{"formula": "bare monoclinic HfO2(-111)", "case": "ordered monolayer of the amine C12H27N (R-NH2 → RNH2*, R = dodecyl)", "xc": "BEEF-vdW on rev-vdW-DF2 geometries", "remark": "not checked against measurements; a small difference, which magnifies errors", "ΔE per added molecule (2.29 → 4.58 molecules/nm², ΔE < 0 favorable) [eV]": -0.6}
{"formula": "bare (110) face of molybdenum", "case": "inhibitor layer of trichloro(propyl)silane (bound by Si(nPr)Cl3 → SiC3H7* + 3 Cl*), cell footprint 1.54 nm²", "xc": "r2SCAN+rVV10", "remark": "this method missed its lab check on layers' densities and losses; the first product reacted further", "reaction energy per molecule for raising the grafting density from 0 to 0.7 nm⁻² [eV]": -6.06, "reaction energy per molecule for raising the grafting density from 0.7 to 1.3 nm⁻² [eV]": -5.85, "reaction energy per molecule for raising the grafting density from 1.3 to 2 nm⁻² [eV]": -4.73}
{"formula": "clean Cu₂O(111) surface", "case": "ordered monolayer of the alcohol C10H5F17O (R-OH → RO* + H*, R = 1H,1H,2H,2H-perfluorodecyl, H* on a surface anion)", "xc": "BEEF-vdW on rev-vdW-DF2 geometries", "remark": "not checked against measurements; a non-stoichiometric surface may be more stable; a small difference, which magnifies errors; at one density or more, protons moved, so the layer isn't quite the equation's product; at one density or more, includes a rearrangement of the surface; at one density or more, the reference surface relaxed to a lower form", "ΔE per added molecule (1.61 → 2.15 molecules/nm², ΔE < 0 favorable) [eV]": -1.7}
{"formula": "hydroxyl-covered (0001) plane of α-phase Al₂O₃ with 15.3 × 10¹⁴ bridging OH groups per cm²", "case": "ordered monolayer of the silanetriol C8H20O3Si (O-H* + R-Si(OH)3 → O-Si(OH)2R* + H2O, R = octyl)", "xc": "rev-vdW-DF2", "remark": "not checked against measurements; the silanes aren't cross-linked; a small difference, which magnifies errors", "ΔE per added molecule (3.41 → 5.11 molecules/nm², ΔE < 0 favorable) [eV]": 0.2}
{"formula": "Cu(111) (clean surface)", "case": "ordered monolayer of the amine C8H19N (R-NH2 → RNH2*, R = octyl)", "xc": "r2SCAN+rVV10 on rev-vdW-DF2 geometries", "remark": "not checked against measurements; a small difference, which magnifies errors; at one density or more, not every molecule is bonded to the surface", "ΔE per added molecule (4.55 → 5.21 molecules/nm², ΔE < 0 favorable) [eV]": -0.9}
{"formula": "bare Ru(0001)", "case": "inhibitor layer of benzoic acid (bound by PhCOOH → C7H5O2* + ½ H2), 1.57 nm² cell", "xc": "r2SCAN+rVV10", "remark": "this method missed its lab check on layers' densities and losses", "reaction energy per molecule for raising the grafting density from 0 to 0.6 nm⁻² [eV]": -3.62, "reaction energy per molecule for raising the grafting density from 0.6 to 1.3 nm⁻² [eV]": -3.64, "reaction energy per molecule for raising the grafting density from 1.3 to 1.9 nm⁻² [eV]": -3.66, "reaction energy per molecule for raising the grafting density from 1.9 to 2.5 nm⁻² [eV]": -1.22}
{"formula": "amorphous SiO₂ with 4.1 OH/nm²", "case": "inhibitor layer of imidazole (bound by imidazole → imidazole*), cell footprint 1.45 nm²", "xc": "optB88-vdW//r2SCAN+rVV10", "remark": "r2SCAN+rVV10 missed its lab check on layers' densities and losses; one patch of a glass that a learned potential made; the slab has a lower form; this layer may not form", "reaction energy per molecule for raising the grafting density from 4.1 to 4.8 nm⁻² [eV]": -0.90, "reaction energy per molecule for raising the grafting density from 4.8 to 5.5 nm⁻² [eV]": -0.05}
{"formula": "clean TiN(100)", "case": "inhibitor layer of butyl(dimethylamino)dimethylsilane (bound by SiMe2(nBu)(NMe2) → SiC8H20N* + ½ H2), cell footprint 1.78 nm²", "xc": "optB88-vdW//r2SCAN+rVV10", "remark": "r2SCAN+rVV10 missed its lab check on layers' densities and losses; this layer may not form", "reaction energy per molecule for raising the grafting density from 0 to 0.6 nm⁻² [eV]": -1.22, "reaction energy per molecule for raising the grafting density from 0.6 to 1.1 nm⁻² [eV]": -1.43, "reaction energy per molecule for raising the grafting density from 1.1 to 1.7 nm⁻² [eV]": -1.01, "reaction energy per molecule for raising the grafting density from 1.7 to 2.2 nm⁻² [eV]": -0.77}
{"formula": "W(110) (clean surface)", "case": "ordered monolayer of the thiol C12H26S (R-SH → RS* + ½ H2, R = dodecyl)", "xc": "r2SCAN+rVV10 on rev-vdW-DF2 geometries", "remark": "not checked against measurements; a small difference, which magnifies errors", "ΔE per added molecule (3.54 → 4.04 molecules/nm², ΔE < 0 favorable) [eV]": -3.8, "ΔE per added molecule (4.04 → 4.72 molecules/nm², ΔE < 0 favorable) [eV]": -3.5}